First-principles data

Calculations on cubic FeNi (Pm-3m, cubic) (in the unit cell of FePd) with WC yield a density of states within about 0.2 eV of the Fermi level of 1.859 states/eV per atom, a mean Fermi velocity of 2.388 10⁵ m/s, a spin polarisation near the Fermi level of -79.98 % and a largest spin moment on one atom of 3.066 μB. Experiment gives unstrained Fe0.5Ni0.5 (alloy, Fm-3m) an ordered moment of 2.54 μB (single crystal, for Fe, 300 K, disordered, neutron scattering). With GGA-PBEsol, we obtain for cubic Re<sub>2</sub>CoGa (Fm-3m, cubic) a density of states within about 0.2 eV of the Fermi level of 1.353 states/eV per atom, a spin polarisation near the Fermi level of -47.44 % and a largest spin moment on one atom of 0.905 μB. Calculations on rhombohedral Ag<sub>2</sub>HN (R3m, rhombohedral) with optB88-vdW yield a density of states within about 0.2 eV of the Fermi level of 0.181 states/eV per atom and a mean Fermi velocity of 2.102 10⁵ m/s. With r²SCAN, we obtain for orthorhombic RuTaO<sub>4</sub> (Cmmm, orthorhombic) a density of states within about 0.2 eV of the Fermi level of 0.558 states/eV per atom. With r²SCAN+rVV10, we obtain for hexagonal CoInSn<sub>2</sub> (P-6m2, hexagonal) (remark: doubtful) a density of states within about 0.2 eV of the Fermi level of 0.671 states/eV per atom. Calculations on NiAs-type MoN with r²SCAN+rVV10 yield a density of states within about 0.2 eV of the Fermi level of 0.442 states/eV per atom and a mean Fermi velocity of 7.309 10⁵ m/s. Calculations on rhombohedral SbAs (R3m, rhombohedral) ([11-20]–[0001] shear strain: +1.5%) with GGA-PBEsol yield a density of states within about 0.2 eV of the Fermi level of 0.075 states/eV per atom, an energy relative to the unstrained cell of 0.830 meV/atom and a shear stress of 0.705 GPa. With PBE+D3(BJ), we obtain for rhombohedral ordered In<sub>0.5</sub>Ga<sub>0.5</sub>As<sub>0.5</sub>Sb<sub>0.5</sub> (R3m, rhombohedral) (uniaxial strain ε = -2% along [0001]) a density of states within about 0.2 eV of the Fermi level of 0.097 states/eV per atom. With LAK, we obtain for hexagonal WSnSe<sub>4</sub> (P-6m2, hexagonal) (-1.2% (0001) biaxial strain) a density of states within about 0.2 eV of the Fermi level of 0.259 states/eV per atom. With WC, we obtain for fcc Cu a density of states within about 0.2 eV of the Fermi level of 0.300 states/eV per atom, a mean Fermi velocity of 10.87 10⁵ m/s, a Drude plasma energy (mean over directions) of 9.043 eV and a resistivity times mean free path, ρλ (mean over directions) of 6.574 10⁻¹⁶ Ω m². Experimentally, it has a plasma energy of 8.9 eV. Calculations on B20 NiSi with WC yield a density of states within about 0.2 eV of the Fermi level of 0.328 states/eV per atom. Calculations on monoclinic PdNiSi<sub>2</sub> (P2<sub>1</sub>, monoclinic) (-2.25% strain along [001], no Poisson relaxation) with LDA yield a density of states within about 0.2 eV of the Fermi level of 0.307 states/eV per atom. Calculations on monoclinic Ag<sub>2</sub>CuSn (P2<sub>1</sub>/m, monoclinic) with GGA-PBEsol (remark: doubtful: the k-mesh, or the interpolation on it, may be too coarse) yield a density of states within about 0.2 eV of the Fermi level of 0.263 states/eV per atom. With LDA, we obtain for FePtNi (P3m1) (+2% biaxial strain in the (0001) plane) a density of states within about 0.2 eV of the Fermi level of 0.971 states/eV per atom, a mean Fermi velocity of 3.623 10⁵ m/s, a spin polarisation near the Fermi level of -55.84 % and a largest spin moment on one atom of 2.729 μB. With GGA-PBEsol, we obtain for tetragonal SnWSe<sub>5</sub> (I4mm, tetragonal) a density of states within about 0.2 eV of the Fermi level of 0.399 states/eV per atom. Calculations on monoclinic HfSiP<sub>2</sub>Cl<sub>2</sub> (Pm, monoclinic) (pressure: 0.5 GPa) with LDA yield a density of states within about 0.2 eV of the Fermi level of 0.134 states/eV per atom.